Calculated properties

crystal & symmetry & system & method & remark & result \\
\hline
Hf2NbMoC4 & R3m & (11-20) surface, 6.4 Å film & DFT-PBEsol & - & E$_{vac}$ − E$_F$ 3.8 eV \\
Y3Ir2In4 & P-6 & neutral H interstitial, 27-atom cell, from the pure elements & DFT-HSE06 & doubtful: it includes the strain energy of another functional's geometry & E$_{form}$ -0.4 eV \\
SrAuAg & Pnma, orthorhombic & $\mathrm{La_{Sr}}$, site fraction 1/8 & DFT-PBEsol & - & density of electronic states g(E) within roughly 0.4 eV on either side of the Fermi level 0.414 states/eV per atom \\
PbSnSeTe & R$\bar{3}$m, rhombohedral & $\mathrm{P_{Te}}$ (next to 6 Sn), site fraction 1/8 & DFT-PBEsol & doubtful & energy of substitution 1.0 eV \\
SrGa$_4$O$_7$ & Pmn2$_1$, orthorhombic & neutral $\mathrm{Vac_{Ga}}$ (site 1 of 2), 48-atom supercell, referenced to the pure elements & DFT-HSE06 & - & E$_{form}$ 8.8 eV \\
Sc3ZrGe2C2 & P3m1 & Ti substituting for Zr, 1 in 4 & DFT-HSE06 & - & density of electronic states g(E) within roughly 0.4 eV on either side of the Fermi level 0.217 states/eV per atom \\
FrRb$_2$Br$_3$ & P$\bar{3}$m1, trigonal & neutral $\mathrm{Vac_{Br}}$ (next to 3 Fr and 3 Rb), calculated in a cell of 24 atoms & N12 & doubtful & total spin moment m$_s$ of the cell 0.001 Bohr magnetons; maximum local spin moment 0.000 Bohr magnetons \\
Sc5Al3N8 & P2/m & Zn substituting for Al (site 1 of 2), 1 in 6 & DFT-HSE06 & - & computed widest band gap in the vicinity of the Fermi level 1.518 eV; computed energy separation between the highest filled and lowest empty states 0.000 eV \\
wolframite-type MgWO$_4$ & - & $\mathrm{Na_{Mg}}$, site fraction 1/4 & vdW-DF2 & doubtful: it includes the strain energy of another functional's geometry & energy of substitution 4.3 eV \\
Zr2MoB6 & P6/mmm & (10-10) surface, 9.3 Å film & DFT-r2SCAN & - & E$_{surf}$ 2.7 J/m² \\
PtPd$_3$ & P$\bar{6}$m2, hexagonal & $\mathrm{Au_{Pt}}$, 11.1% Au substitution & mBEEF & - & density of electronic states g(E) within roughly 0.4 eV on either side of the Fermi level 1.630 states/eV per atom \\
Ti$_5$Fe$_4$Rh & P4/mmm, tetragonal & - & DFT-PBEsol & - & magnetic moment 0.0 μ_B/atom \\
HfTi$_2$O & - & slab model of the (100) surface, ~9 Å thick, indexed on the ordered crystal's axes, outermost Ti replaced by Mo & mBEEF & - & density of electronic states g(E) within roughly 0.2 eV on either side of the Fermi level 0.670 states/eV per atom \\
Mn$_4$FeNi$_5$ & C2/m, monoclinic & - & GAM & - & magnetic moment 2.2 μ_B/atom \\
Au$_4$In$_2$SnSb & I4/mmm, tetragonal & $\mathrm{Pb_{Sn}}$, site fraction 1/4 & DFT-HSE06 & - & energy of substitution 0.2 eV \\
Hf$_3$RuZn$_2$ & P4/mmm, tetragonal & - & DFT-PBEsol & - & bulk elastic modulus 149 GPa \\
γ-MnO2 & C2/m & (001) surface, 10.5 Å film & HISS & not the ground state & magnetic moment 1.0 μ_B/atom \\
Nb3In & Pm-3n & Ir substituting for In, 1 in 8 & DFT-PBEsol & - & density of electronic states g(E) within roughly 0.4 eV on either side of the Fermi level 1.175 states/eV per atom \\
Sr$_3$Bi$_2$ & R$\bar{3}$c, rhombohedral & $\mathrm{Sb_{Bi}}$, site fraction 1/12 & TPSSh & - & computed widest band gap in the vicinity of the Fermi level 1.080 eV; computed energy separation between the highest filled and lowest empty states 1.080 eV \\
SrIrZn$_2$ & R3m, rhombohedral & $\mathrm{La_{Sr}}$, site fraction 1/8 & DFT-PBEsol & doubtful & density of electronic states g(E) within roughly 0.4 eV on either side of the Fermi level 0.469 states/eV per atom \\
Mg$_2$Cd$_2$TeSe$_3$ & C2, monoclinic & - & DFT-PBEsol & - & enthalpy of formation -0.8 eV/atom \\
Np$_3$Se$_4$ & I$\bar{4}$3d, cubic & neutral $\mathrm{Vac_{Np}}$, Np-rich environment, 28 atoms per supercell & MACE-MPA-0 (machine-learned potential) & - & E$_{form}$ 1.1 eV \\
Zn$_3$SbI$_3$ & Pm, monoclinic & - & DFT-r2SCAN & - & computed widest band gap in the vicinity of the Fermi level 1.473 eV; computed energy separation between the highest filled and lowest empty states 1.473 eV \\
LaMn2Al2C & P4/mmm & - & DFT-r2SCAN & doubtful: the cell may not be fully relaxed & lattice parameter a 3.946 Å; lattice constant c 5.922 Å \\